compound	space group	system	expt.	functional	remark	result
Cs5CuN2	Cmcm	-	-	r²SCAN+rVV10	-	crystal density 3.51 g/cm^3; cohesive energy E_c 2.02 eV/atom; total density of states (TDOS) at E_F 0.552 per eV per atom
Na9GaS6	I-4	-	-	r2SCAN	-	crystal density 2.13 g/cm^3; cohesive energy E_c 3.10 eV/atom
orthorhombic Ac2SeS2	Pnma, No. 62	-	-	r²SCAN+D4	-	mean atomic volume 28 A^3/atom
orthorhombic Na2CrO3	Fddd, No. 70	-	-	r²SCAN+U	-	crystal density 3.92 g/cm^3; E_compound − E_competing phases 62 meV/atom
EuYbPCl	P-3m1	-	-	r2SCAN	the magnetic order is undecided	largest site-resolved magnetic moment 6.79 μ_B; magnetization 0.79 T; Fermi-level spin polarization magnitude 76 %; ferromagnetic stabilization energy relative to the lowest competing magnetic order 0.0 meV per magnetic atom
alpha-MnO2	-	transition: Néel	-	r²SCAN fit to orders, mean field	-	mean-field T_N from exchange constants fitted to magnetic orderings 184 K
Bi6O13	Imm2	-	-	r²SCAN+D4	-	net magnetization 0.0 μ_B/atom
Na5W14O44	P-1	-	-	r2SCAN	-	crystal density 6.62 g/cm^3; E_compound − E_competing phases 11 meV/atom; cohesive energy E_c 6.16 eV/atom; total density of states (TDOS) at E_F 0.15 per eV per atom
cubic Rb2NiVCl6	Fm-3m, No. 225	-	-	r²SCAN+U	-	crystal density 3.39 g/cm^3; E_compound − E_competing phases 54 meV/atom
cubic Tl3SbSe3	P2_13, No. 198	-	-	HSE06	-	calculated bandgap energy 1.5 eV
orthorhombic BaY3O5	Cmcm, No. 63	-	-	PBE	-	crystal density 5.69 g/cm^3; E_compound − E_competing phases 121 meV/atom; cohesive energy E_c 6.49 eV/atom; total density of states (TDOS) at E_F 0.17 per eV per atom
cubic KBH4	F-43m, No. 216	-	density 1.178 g/cm³ (cubic)	r2SCAN	-	crystal density 1.23 g/cm^3; E_compound − E_competing phases 6 meV/atom; cohesive energy E_c 3.18 eV/atom